Computed values

When Al on Zr's site in HfZrO4 (P21) is calculated with HSE06, the charge-state transition level (+1/-1) referenced to the VBM is 1.33 eV and the charge-state transition level (+1/-1) under the CBM is 4.41 eV.

We ran r2SCAN on Er2ReB6(041) surface (Pbam) (B-terminated, with 2 B beneath) and found that its outward relaxation of surface B atoms relative to the slab center is -0.33 Å.

We ran r2SCAN on the (211) surface of YCu7O12 (Im-3) (ending in O over YCu (out of YCu3), O, O and O) and found that its work function is 5.8 eV.

When Sr_i in Sr6TiO8 (Fm-3m) (defect formation energy minimized over growth conditions) is calculated with r2SCAN with HSE06 band edges (remark: further charges may be stable), the ΔE_f(q = +2) with the Fermi energy at the VBM is -7.58 eV and the ΔE_f(q = +1) with the Fermi energy at the VBM is -4.18 eV.